formula & system & method & remark & result \\
\hline
O interstitial in 1:3:2 (In:Ga:Zn) amorphous In-Ga-Zn oxide & at a site where it rests at charge 0 as a peroxide ion, with O bonded to Zn at 2.06 Å, In at 2.16 Å, Zn at 2.17 Å, and O bonded to Zn at 1.94 Å, Zn at 1.99 Å, Fermi level at the conduction band minimum, against ½O2 & HSE06 (relaxed in HSE06) & a learned potential made the glass; not checked against measurements, and a related check on crystals missed; one site in one model & E$_f$ (q = 0) 1.27 eV; E$_f$ (q = -1) 0.10 eV; E$_f$ (q = -2) -1.36 eV \\
CH$_3$C(C)CHC(CH$_3$)CO(ads) on Ru(0001) & - & optB88-vdW//rev-vdW-DF2 & the same calculation in rev-vdW-DF2 missed its lab check & ΔE$_f$ (vs. CH$_4$(g), H$_2$O(g), H$_2$(g)) 5.06 eV \\
H2O impurity (one molecule, intact or as two OH) in amorphous 10:1:1 In-Ga-Zn oxide & at a site beside a void where it rests at charge 0 as two hydroxyls, with O bonded to In at 2.15 Å, In at 2.17 Å, and O bonded to In at 2.22 Å, In at 2.23 Å, In at 2.25 Å, Fermi level at the conduction band minimum, against water vapour & HISS & a learned potential made the glass; not checked against measurements, and a related check on crystals missed; without dispersion; one site in one model & E$_f$ (q = 0) -1.85 eV \\
CH$_3$C(ads) on Mo(321) & - & RPBE//rev-vdW-DF2 & the same calculation in rev-vdW-DF2 missed its lab check & reaction energy of formation from gaseous CH$_4$ and gaseous H$_2$ 1.71 eV \\
atomic P adsorbate/tetragonal MoSi$_2$(112) (Si-terminated) & - & optB88-vdW//rev-vdW-DF2 & the same calculation in rev-vdW-DF2 missed its lab check; the surface itself rearranges & reaction energy of formation from gaseous PH$_3$ and gaseous H$_2$ -1.10 eV \\
adsorbed PH on Si-terminated CoSi$_2$(111) & - & rev-vdW-DF2 & this method missed its lab check & reaction energy of formation from gaseous PH$_3$ and gaseous H$_2$ -0.89 eV \\
substitutional chlorine impurity (Cl_O) in low-density (4.75 g cm⁻³) amorphous InGaZnO$_4$ & at an O site originally bonded to Zn at 2.06 Å, In at 2.07 Å, In at 2.09 Å, Fermi level at the conduction band minimum, against ½Cl2 and ½O2 & HSE06 & a learned potential made the glass; not checked against measurements; one site in one model & E$_f$ (q = +1) 0.89 eV \\
fluorine substituting for oxygen in amorphous indium zinc oxide with In:Zn = 5:1 & at an O site originally bonded to Zn at 1.90 Å, In at 2.09 Å, In at 2.22 Å, Fermi level at the conduction band minimum, against ½F2 and ½O2 & DD-PBE0 & a learned potential made the glass; not checked against measurements; one site in one model & E$_f$ (q = +1) -1.75 eV \\
interstitial H atom in the vicinity of the a-HfO$_2$/a-SiO$_2$ interface & 2.5 Å into the amorphous SiO2 from interface 2, bonded to 1 O at charge +1, bonded to 1 Si at charge -1, Fermi level at the VBM of amorphous HfO2, against H2 molecules & HISS & one site in one model; includes a wider rearrangement of the stack; not checked against measurements & E$_f$ (q = +1) -4.02 eV \\
adsorbed SiH$_2$N(CH$_3$)$_2$ on Si-terminated NbSi$_2$(10$\bar{1}$2) & - & rev-vdW-DF2 & this method missed its lab check & ΔE$_{form}$ (ref. CH$_4$(g), NH$_3$(g), SiH$_4$(g), H$_2$(g)) -0.09 eV \\
cyclic C(CHCH$_2$)CHCHCHCH adsorbed on the Rh(111) surface & - & rev-vdW-DF2 & this method missed its lab check & reaction energy of formation from gaseous CH$_4$ and gaseous H$_2$ 5.01 eV \\
N on O's site in amorphous In-Ga-Zn oxide (In:Ga:Zn = 3:2:1) & at an O site originally bonded to Ga at 1.84 Å, In at 2.08 Å, In at 2.11 Å, Fermi level at the conduction band minimum, against ½N2 and ½O2 & HISS & a learned potential made the glass; not checked against measurements, and a related check on crystals missed; one site in one model & E$_f$ (q = +1) 5.79 eV; E$_f$ (q = -1) 4.25 eV \\